Simulation summary

Formula & Symmetry & Case & expt. & Method & Remark & Result \\
\hline
La2Au6Tl & P-3m1 & - & - & PBEsol & - & stiffness matrix element C33 144.5 GPa; stiffness matrix element C44 34.86 GPa; ν_H 0.411; polycrystalline longitudinal sound velocity 2.979 km/s; shear sound speed (polycrystalline) 1.159 km/s; Debye temperature from elastic constants 139.2 K \\
C₄O₂Se₄ & P2₁/c, monoclinic & P = 6 GPa & - & PBEsol+D3(BJ) & - & calculated bandgap 2.1 eV \\
Hf₂TiSi₂ & C2/m, monoclinic & - & - & r²SCAN & - & heat of formation -0.7 eV atom⁻¹ \\
BaCdAsF & P4/nmm & - & - & HSE06 & - & calculated smallest valence-to-conduction band gap at the same k-point 1.710 eV \\
PdAgZnAl & F-43m & on the lattice of PdAgZnIn & - & optB88-vdW & - & DOS within ~0.2 eV of E_F 0.313 states/eV per atom; mean Fermi velocity ⟨v_F⟩ 11.53 10⁵ m/s \\
Zr3PbC & Cmcm & - & - & r²SCAN & - & lattice constant a 3.455 Å; lattice parameter b 12.32 Å; cell parameter along the c axis 9.184 Å; volumetric mass density 8.372 g/cm³; average nearest-neighbor distance 2.462 Å; smallest first-neighbour distance of carbon 2.298 Å \\
Ti₂SiCrC₄ & P3m1, trigonal & - & - & HSE06 & - & maximum site-projected spin moment 2.446 μB \\
Ti₄O₅ & I4/m, tetragonal & (100)-plane biaxial strain: +2%, cell clamped out of plane & - & PET-OMat-S (machine-learned potential) & - & energy relative to the unstrained structure 11.50 meV per atom; avg. in-plane stress (+ = tension) 8.661 GPa \\
AuPd₂CuSn₂ & P3m1, trigonal & under uniaxial strain of +1% in the [1-100] direction, other dimensions fixed & - & r²SCAN & doubtful: the cells may differ in a second way, such as a distortion that only some of them made, so their differences needn't come from the stated change & smallest first-neighbour distance of copper 2.706 Å \\
Hf₂Zr₂Pt₃Au & Amm2, orthorhombic & - & - & r²SCAN & - & atomic volume 19 Å³/atom \\
Mg2MnCl6 & C2/m & spins ferromagnetic & - & rMS-RPBEl & - & maximum site-projected spin moment 4.526 μB \\
TiSn₃S₈ & P3m1, trigonal & - & - & vdW-DF-cx & - & calculated smallest valence-to-conduction band gap at the same k-point 0.640 eV \\
Ta₅Pd₂ & I4/mmm, tetragonal & uniaxial strain ∥ [100]: +1.2% & - & r²SCAN & - & DOS within ~0.2 eV of E_F 0.802 states/eV per atom; energy relative to the unstrained structure 1.396 meV per atom; uniaxial stress (tension positive) 1.913 GPa \\
SrCd₅Bi₄ & P-3m1, trigonal & uniaxial strain ∥ [11-20]: +0.5% & - & r²SCAN & - & atomic volume 31 Å³/atom \\
Sc₃AlSe₃S₃ & R3, rhombohedral & - & - & r²SCAN & - & atomic volume 22 Å³/atom \\
ScTaMoIr & F-43m, cubic & - & - & PBEsol & without LO-TO splitting & highest-frequency Γ mode without LO–TO splitting 273 cm⁻¹ \\
Na2ZnBr4 & Cmmm & +1% biaxial strain in the (001) plane & - & r²SCAN & - & electron effective mass 0.41 mₑ \\
BaCa2Sn & Cmcm & +1.6% biaxial strain in the (001) plane & - & PBEsol & - & DOS within ~0.2 eV of E_F 0.509 states/eV per atom; energy relative to the unstrained structure 1.727 meV per atom; avg. in-plane stress (+ = tension) 0.488 GPa \\
Ag₈Li & P-3m1, trigonal & uniaxial strain ∥ [0001]: -1.5% & - & r²SCAN & - & lattice constant a 2.918 Å; cell parameter along the c axis 20.67 Å; volumetric mass density 9.479 g/cm³; average nearest-neighbor distance 2.827 Å; smallest first-neighbour distance of silver 2.741 Å; longest Ag–neighbour distance in the first coordination sphere 2.918 Å \\
Ni₂CuIn₂ & P3m1, trigonal & - & - & PBEsol+DMFT & - & maximum PM-phase persistent d-shell moment 0.068 μB; max. instantaneous d moment 0.970 μB; effective mass enhancement 1.234 \\
iron(III) arsenate & C2, monoclinic & - & - & PET-OMat-S (machine-learned potential) & - & G_H 13.89 GPa; VRH-averaged elastic modulus E 32.21 GPa; maximum zone-centre phonon frequency ω_max of the modelled cell 896.5 cm⁻¹; ν_H 0.160; polycrystalline longitudinal sound velocity 3.450 km/s; shear sound speed (polycrystalline) 2.196 km/s \\
In5Ga2PSb6 & R3m & -2% biaxial strain in the (0001) plane & - & MACE-MPA-0+D3(BJ) (machine-learned potential) & - & energy relative to the unstrained structure 7.352 meV per atom; avg. in-plane stress (+ = tension) -1.889 GPa \\
VSn₃S₅Se₃ & Cm, monoclinic & - & - & SevenNet-0 (machine-learned potential) & - & atomic volume 25 Å³/atom \\
LiZrCoSi & F-43m, cubic & fixed LiZrIrSi cell & - & HSE06 & - & calculated smallest valence-to-conduction band gap at the same k-point 2.266 eV; hole effective mass (harmonic mean over directions) 1.062 mₑ; G_H 59.43 GPa; VRH-averaged elastic modulus E 145.6 GPa; stiffness matrix element C11 164.2 GPa; stiffness matrix element C12 50.47 GPa \\
Rb₂AgCrI₆ & P-3m1, trigonal & - & - & r2SCAN0 & - & calculated bandgap 2.5 eV \\
4H-SnS2 & P63mc & at 8 GPa & SnS2 (4H, P63mc) at ambient pressure: a = 3.645 Å; SnS2 (hexagonal, P-3m1) at ambient pressure: density = 4.5 g/cm³ & r2SCAN+D3(BJ) & - & lattice constant a 3.569 Å; cell parameter along the c axis 10.76 Å; volumetric mass density 5.115 g/cm³; average nearest-neighbor distance 2.524 Å; smallest first-neighbour distance of tin 2.523 Å; longest Sn–neighbour distance in the first coordination sphere 2.528 Å \\
BaScAl₂O₆ & R-3, rhombohedral & - & - & PBEsol & - & atomic volume 14 Å³/atom \\
Sn₂S & P6₃/mmc, hexagonal & - & - & r2SCAN+SOC & - & DOS within ~0.2 eV of E_F 0.357 states/eV per atom \\
Ca₂Sn₄BiSb₃ & Pm, monoclinic & P = 4 GPa & - & BLYP & doubtful & DOS within ~0.2 eV of E_F 0.371 states/eV per atom \\
BaCr₂O₅ & Pmmn, orthorhombic & - & - & HSE06 & - & calculated bandgap 2.8 eV \\
MnFePd₂Ni₄ & P4/mmm, tetragonal & - & - & PET-OMat-S (machine-learned potential) & - & stiffness matrix element C44 117.4 GPa; ν_H 0.291; polycrystalline longitudinal sound velocity 5.457 km/s; shear sound speed (polycrystalline) 2.961 km/s; Debye temperature from elastic constants 424.4 K \\
Cs₂FeSe₂ & Ibam, orthorhombic & - & - & r²SCAN & - & Debye temperature from elastic constants 125.0 K \\